Simulation summary

Ba2Sc4HfZrO12 (Pm, No. 6); PBE (remark: doubtful: it includes the strain energy of another functional's geometry); mixing energy relative to BaSc2HfO6 and BaSc2ZrO6 in the Pmc21 structure: 0.020 meV/atom